First-principles data

GaN, Mn_Ga-F_i associate, charge q = +1, electron spin 1, symmetry ≈ Cs / PBEsol on HSE06 geometries (remark: may be spin-contaminated) / sum of F atomic spin populations 0.01 electrons / sum of Ga atomic spin populations 0.10 electrons / sum of Mn atomic spin populations 2.01 electrons / sum of N atomic spin populations -0.11 electrons
monoclinic ZrO2 (space group P21/c), Ti_Zr-F_i associate, q = -2, S = 1/2, approximately C1 symmetry / PBEsol on HSE06 geometries / sum of F atomic spin populations 0.01 electrons / sum of O atomic spin populations 0.11 electrons / sum of Ti atomic spin populations 0.78 electrons / sum of Zr atomic spin populations 0.10 electrons